formula & symmetry & system & functional & result \\
\hline
intermetallic CrNi₂ & I4/mmm & (001) surface plane, film thickness 10.7 Å & r²SCAN & nearest-neighbor distance averaged over all atoms 2.426 angstrom; film thickness measured between the outermost atomic centers 8.761 angstrom; shortest interatomic distance d_min 2.421 angstrom \\
LaIr₂GeSi & I4mm & (100) surface plane, film thickness 16.5 Å & r²SCAN & nearest-neighbor distance averaged over all atoms 2.522 angstrom; film thickness measured between the outermost atomic centers 15.25 angstrom; shortest interatomic distance d_min 2.268 angstrom \\
intermetallic AuIn₂SnBi & P3m1 & (112̄0) surface plane, film thickness 6.8 Å & r²SCAN & nearest-neighbor distance averaged over all atoms 2.845 angstrom; film thickness measured between the outermost atomic centers 5.112 angstrom; shortest interatomic distance d_min 2.746 angstrom \\
intermetallic Pd₅Cu₄ & I4/mmm & (110) surface plane, film thickness 11.4 Å & r²SCAN & nearest-neighbor distance averaged over all atoms 2.612 angstrom; film thickness measured between the outermost atomic centers 9.527 angstrom; shortest interatomic distance d_min 2.568 angstrom \\
potassium tin fluoride (KSnF₃) & R3̄ & (101̄1) surface plane, film thickness 16.0 Å & HSE06 & nearest-neighbor distance averaged over all atoms 2.184 angstrom; film thickness measured between the outermost atomic centers 15.70 angstrom; shortest interatomic distance d_min 2.033 angstrom \\
HfPt2S3Se3 & Cm & sheet, 2 layers & HSE06+D3 & nearest-neighbor distance averaged over all atoms 2.444 angstrom; height difference Δz between the highest and lowest atoms 9.357 angstrom; average layer spacing d_avg 5.894 angstrom \\
Ta3W2Mo & P2/m & (100) surface, 5.6 Å film & r²SCAN & nearest-neighbor distance averaged over all atoms 2.590 angstrom; film thickness measured between the outermost atomic centers 4.274 angstrom; shortest interatomic distance d_min 2.476 angstrom \\
intermetallic AgIn₈ & I4/mmm & (100) surface plane, film thickness 9.8 Å & r²SCAN & nearest-neighbor distance averaged over all atoms 3.060 angstrom; film thickness measured between the outermost atomic centers 8.040 angstrom; shortest interatomic distance d_min 2.996 angstrom \\
scandium indium nitride (Sc₂InN₃) & Pmmn & (100) surface plane, film thickness 9.6 Å & r²SCAN & nearest-neighbor distance averaged over all atoms 2.129 angstrom; film thickness measured between the outermost atomic centers 8.090 angstrom; shortest interatomic distance d_min 2.040 angstrom \\
intermetallic Ta₄Cr & - & (100)-oriented slab, thickness ≈ 7 Å, indexed as {210} in the underlying cubic cell, Hf substituted for the outermost Ta & PBEsol & nearest-neighbor distance averaged over all atoms 2.631 angstrom; height difference Δz between the highest and lowest atoms 6.532 angstrom; dNN between a substituted site and the rest of the film 2.808 angstrom \\
Hf₅C₄N & I4/m & (001) surface plane, film thickness 4.6 Å & r²SCAN & nearest-neighbor distance averaged over all atoms 2.193 angstrom; film thickness measured between the outermost atomic centers 2.263 angstrom; shortest interatomic distance d_min 2.156 angstrom \\
Li2Nb2Se3S & P3m1 & (11-20) surface, 8.6 Å film & r²SCAN & nearest-neighbor distance averaged over all atoms 2.497 angstrom; film thickness measured between the outermost atomic centers 7.664 angstrom; shortest interatomic distance d_min 2.362 angstrom \\
CaLaSi2 & - & (001) film, about 13 Å thick (on the ordered crystal's own axes), with Sn for the outermost Si & PBEsol & nearest-neighbor distance averaged over all atoms 2.777 angstrom; height difference Δz between the highest and lowest atoms 12.61 angstrom; dNN between a substituted site and the rest of the film 2.675 angstrom \\
intermetallic Ti₂Al & P6₃/mmc & (101̄0) surface plane, film thickness 15.6 Å & r²SCAN & nearest-neighbor distance averaged over all atoms 2.635 angstrom; film thickness measured between the outermost atomic centers 14.51 angstrom; shortest interatomic distance d_min 2.599 angstrom \\
scandium hafnium palladium germanide (Sc₂HfPd₃Ge₃) & Amm2 & (010) surface plane, film thickness 11.6 Å & r²SCAN & nearest-neighbor distance averaged over all atoms 2.628 angstrom; film thickness measured between the outermost atomic centers 10.37 angstrom; shortest interatomic distance d_min 2.528 angstrom \\
niobium telluride (Nb₂Te₃) & P2₁/m & (010) surface plane, film thickness 7.2 Å & r²SCAN & nearest-neighbor distance averaged over all atoms 2.694 angstrom; film thickness measured between the outermost atomic centers 6.354 angstrom; shortest interatomic distance d_min 2.612 angstrom \\
intermetallic MoAl₄ & I4/m & (100) surface plane, film thickness 9.8 Å & r²SCAN & nearest-neighbor distance averaged over all atoms 2.660 angstrom; film thickness measured between the outermost atomic centers 9.305 angstrom; shortest interatomic distance d_min 2.616 angstrom \\
hafnium selenide (Hf₂Se) & - & (0001)-oriented slab, about 12 Å thick, with zirconium in place of the outermost hafnium & PBEsol & nearest-neighbor distance averaged over all atoms 2.691 angstrom; height difference Δz between the highest and lowest atoms 9.712 angstrom; dNN between a substituted site and the rest of the film 2.683 angstrom \\
Pt2Cu & - & (0001) film, about 13 Å thick, with Au for the outermost Pt & PBEsol & nearest-neighbor distance averaged over all atoms 2.647 angstrom; height difference Δz between the highest and lowest atoms 11.07 angstrom; dNN between a substituted site and the rest of the film 2.699 angstrom \\
intermetallic Mg₂LaZn₄ & I4/mmm & (100) surface plane, film thickness 3.5 Å & r²SCAN & nearest-neighbor distance averaged over all atoms 2.678 angstrom; film thickness measured between the outermost atomic centers 2.458 angstrom; shortest interatomic distance d_min 2.458 angstrom \\
rubidium sodium cadmium oxide (RbNaCdO₂) & - & (001)-oriented slab, thickness ≈ 7 Å, indices referred to the ordered cell, Tl substituted for the outermost Rb & PBEsol & nearest-neighbor distance averaged over all atoms 2.203 angstrom; height difference Δz between the highest and lowest atoms 5.319 angstrom; dNN between a substituted site and the rest of the film 2.267 angstrom \\
intermetallic Rh₂ZnSn₄ & R3̄m & (101̄1) surface plane, film thickness 7.4 Å & r²SCAN & nearest-neighbor distance averaged over all atoms 2.625 angstrom; film thickness measured between the outermost atomic centers 5.828 angstrom; shortest interatomic distance d_min 2.520 angstrom \\
platinum palladium germanide (Pt₂PdGe₄) & R3̄m & (112̄0) surface plane, film thickness 6.0 Å & r²SCAN & nearest-neighbor distance averaged over all atoms 2.480 angstrom; film thickness measured between the outermost atomic centers 4.437 angstrom; shortest interatomic distance d_min 2.417 angstrom \\
La₂Fe₂O₃S₂ & I4/mmm & (100) surface plane, film thickness 3.9 Å & PBEsol & nearest-neighbor distance averaged over all atoms 2.207 angstrom; film thickness measured between the outermost atomic centers 4.331 angstrom; shortest interatomic distance d_min 2.020 angstrom \\
manganese iron hafnium silicide (MnFeHfSi₂) & I4̄m2 & (100) surface plane, film thickness 5.5 Å & PBEsol & nearest-neighbor distance averaged over all atoms 2.361 angstrom; film thickness measured between the outermost atomic centers 4.059 angstrom; shortest interatomic distance d_min 2.202 angstrom \\
iridium nickel germanide (Ir₂NiGe₄) & C2/m & (110) surface plane, film thickness 10.1 Å & r²SCAN & nearest-neighbor distance averaged over all atoms 2.359 angstrom; film thickness measured between the outermost atomic centers 9.066 angstrom; shortest interatomic distance d_min 2.301 angstrom \\
intermetallic Sr₂Zn₆Ga₃ & - & (101̄0)-oriented slab, thickness ≈ 13 Å, indices referred to the ordered cell, Al substituted for the outermost Ga & PBEsol & nearest-neighbor distance averaged over all atoms 2.651 angstrom; height difference Δz between the highest and lowest atoms 11.81 angstrom; dNN between a substituted site and the rest of the film 2.536 angstrom \\
MnCo4Al5 & P4/mmm & (110) surface, 4.0 Å film & PBEsol & nearest-neighbor distance averaged over all atoms 2.448 angstrom; film thickness measured between the outermost atomic centers 2.416 angstrom; shortest interatomic distance d_min 2.416 angstrom \\
Pb₄O₂SBr₂ & C2/m & (010) surface plane, film thickness 4.1 Å & HSE06 & nearest-neighbor distance averaged over all atoms 2.399 angstrom; film thickness measured between the outermost atomic centers 2.232 angstrom; shortest interatomic distance d_min 2.185 angstrom \\
Co3Cu2 & R-3m & (10-11) surface, 6.4 Å film & r²SCAN & nearest-neighbor distance averaged over all atoms 2.414 angstrom; film thickness measured between the outermost atomic centers 5.746 angstrom; shortest interatomic distance d_min 2.368 angstrom \\
RhAsP & P2₁/c & (110) surface plane, film thickness 8.0 Å & r²SCAN & nearest-neighbor distance averaged over all atoms 2.293 angstrom; film thickness measured between the outermost atomic centers 7.822 angstrom; shortest interatomic distance d_min 2.198 angstrom \\
ordered ScTe₀.₅Se₀.₅ & P6̄m2 & (112̄0) surface plane, film thickness 7.7 Å & r²SCAN & nearest-neighbor distance averaged over all atoms 2.726 angstrom; film thickness measured between the outermost atomic centers 6.644 angstrom; shortest interatomic distance d_min 2.645 angstrom \\